| formula | symmetry | system | functional | remark | result |
|---|---|---|---|---|---|
| rhombohedral ThPb | #166 | - | r2SCAN | doubtful | electronic DOS in a window of about ±0.2 eV centered on the Fermi energy 0.766 states/eV per atom; mean Fermi speed 5.166 10⁵ m/s |
| hexagonal dihafnium sulfide | #194 | - | PBEsol | doubtful | electronic DOS in a window of about ±0.2 eV centered on the Fermi energy 0.456 states/eV per atom |
| tetragonal Cu2CoAl2 | #139 | - | HSE06 | - | electronic DOS in a window of about ±0.2 eV centered on the Fermi energy 0.262 states/eV per atom; near-EF spin polarization -19.19 %; maximum local spin moment 2.254 μ_B |
| tetragonal Mn3CoIn4 | #123 | - | r2SCAN | - | electronic DOS in a window of about ±0.2 eV centered on the Fermi energy 0.642 states/eV per atom; near-EF spin polarization -49.72 %; maximum local spin moment 3.836 μ_B |
| hexagonal CrWPt6 | #187 | - | LDA | - | electronic DOS in a window of about ±0.2 eV centered on the Fermi energy 1.103 states/eV per atom; near-EF spin polarization 31.67 %; maximum local spin moment 2.638 μ_B |
| trigonal Pt3CuAl2 | #156 | - | HSE06 | - | electronic DOS in a window of about ±0.2 eV centered on the Fermi energy 0.307 states/eV per atom; polycrystalline shear modulus in the Voigt-Reuss-Hill approximation 49.76 GPa; aggregate Young's modulus Y (VRH) 136.2 GPa; elastic modulus C11 225.9 GPa; elastic modulus C12 144.3 GPa; elastic modulus C13 125.5 GPa |
| Co3Cu2AgIn2 | R3m | - | BEEF-vdW | - | electronic DOS in a window of about ±0.2 eV centered on the Fermi energy 1.258 states/eV per atom; near-EF spin polarization -63.49 %; maximum local spin moment 1.168 μ_B |
| orthorhombic RuNi4 | #71 | - | PBEsol | doubtful: the average over energy may be far from the value at the Fermi level itself, and can even change the other way | electronic DOS in a window of about ±0.2 eV centered on the Fermi energy 1.563 states/eV per atom |
| orthorhombic La2FeRhGe4 | #38 | - | PBEsol | doubtful: the average over energy may be far from the value at the Fermi level itself, and can even change the other way | electronic DOS in a window of about ±0.2 eV centered on the Fermi energy 0.489 states/eV per atom |
| tetragonal MnFeNi6 | #123 | - | r2SCAN | - | electronic DOS in a window of about ±0.2 eV centered on the Fermi energy 0.472 states/eV per atom; near-EF spin polarization -39.93 %; maximum local spin moment 3.605 μ_B |
| hexagonal MgLaPd | #189 | - | LAK | - | electronic DOS in a window of about ±0.2 eV centered on the Fermi energy 0.701 states/eV per atom |
| Sc4Te3Se | Cmmm | -2.4% uniaxial strain along [100] | SCAN | - | electronic DOS in a window of about ±0.2 eV centered on the Fermi energy 0.591 states/eV per atom |
| tetragonal CdMgSTe | #119 | under 6 GPa pressure | PBEsol+D3(BJ) | - | electronic DOS in a window of about ±0.2 eV centered on the Fermi energy 0.106 states/eV per atom |
| orthorhombic MnPt2Al | #65 | ε_biax = +3% in the (010) plane, all other strains zero | HSE06 | not the ground state | electronic DOS in a window of about ±0.2 eV centered on the Fermi energy 0.218 states/eV per atom; near-EF spin polarization 8.28 %; maximum local spin moment 4.390 μ_B |
| Ta3WSe6 | R3 | - | PBEsol | doubtful: the average over energy may be far from the value at the Fermi level itself, and can even change the other way | electronic DOS in a window of about ±0.2 eV centered on the Fermi energy 0.608 states/eV per atom |
| orthorhombic ZnNi5 | #65 | - | r2SCAN | - | electronic DOS in a window of about ±0.2 eV centered on the Fermi energy 0.944 states/eV per atom; near-EF spin polarization -60.56 %; maximum local spin moment 0.556 μ_B |
| cubic NaAu3VTe4 | #215 | - | PBEsol | - | electronic DOS in a window of about ±0.2 eV centered on the Fermi energy 0.420 states/eV per atom; near-EF spin polarization 99.84 %; maximum local spin moment 1.234 μ_B |
| cubic K2NbRuO6 | #225 | - | r2SCAN+SOC | - | electronic DOS in a window of about ±0.2 eV centered on the Fermi energy 0.518 states/eV per atom |
| tetragonal In2O2Te | #139 | - | LDA+SOC | - | electronic DOS in a window of about ±0.2 eV centered on the Fermi energy 0.226 states/eV per atom |
| orthorhombic Ta5Al | #65 | +0.75% [010] uniaxial strain | r2SCAN | - | electronic DOS in a window of about ±0.2 eV centered on the Fermi energy 0.941 states/eV per atom; energy difference ΔE with respect to the unstrained lattice 0.457 meV per atom; uniaxial stress (tension positive) 1.238 GPa |
| Ag3Ru4 | R-3m | - | r2SCAN-L | - | electronic DOS in a window of about ±0.2 eV centered on the Fermi energy 0.976 states/eV per atom |
| tetragonal CoNi5 | #123 | ε_biax = +1.5% in the (001) plane, all other strains zero | r2SCAN | - | electronic DOS in a window of about ±0.2 eV centered on the Fermi energy 1.121 states/eV per atom; near-EF spin polarization -76.53 %; maximum local spin moment 1.971 μ_B; energy difference ΔE with respect to the unstrained lattice 6.219 meV per atom; ⟨σ∥⟩ (tension positive) 6.674 GPa |
| Nb8Ru | I4/mmm | -0.5% uniaxial strain along [100] | SG4 | - | electronic DOS in a window of about ±0.2 eV centered on the Fermi energy 0.991 states/eV per atom |
| tetragonal molybdenum iron boride | #127 | under biaxial strain of +1.6% in the (110) plane | r2SCAN | - | electronic DOS in a window of about ±0.2 eV centered on the Fermi energy 0.478 states/eV per atom; near-EF spin polarization 10.47 %; maximum local spin moment 2.295 μ_B; energy difference ΔE with respect to the unstrained lattice 9.692 meV per atom; ⟨σ∥⟩ (tension positive) 9.031 GPa |